Formula & Space group & Method & Result \\
\hline
Au$_2$Sc & I4/mmm & r2SCAN & mass per unit volume 13.27 g/cc; energy above the convex hull of competing phases -94 meV per atom; crystal binding energy relative to isolated atoms 4.50 eV atom⁻¹; density of states at the Fermi level 0.34 per eV per atom \\
PbIn & R-3m & r2SCAN & electron-phonon resistivity at 300 K 24.5 μΩ·cm \\